Simulation summary

c-boron nitride, nearest-neighbor Si(B)–C(N) pair, charge +1, spin 1/2, about C3v symmetry by DD-PBE0 on HSE06 geometries (remark: probably depends on the cell's size) -> summed spin population Σρ(B) 0.03 electrons, summed spin population Σρ(C) 0.25 electrons, summed spin population Σρ(N) 0.66 electrons, summed spin population Σρ(Si) 0.06 electrons
disilicon dinitride oxide (Si2N2O) in Cmc2_1, nearest-neighbor B(Si)–B(Si) pair, charge -1, spin 1/2, about C1 symmetry by PBEsol on HSE06 geometries -> summed spin population Σρ(B) -0.02 electrons, summed spin population Σρ(N) 0.88 electrons, summed spin population Σρ(O) 0.12 electrons, summed spin population Σρ(Si) 0.02 electrons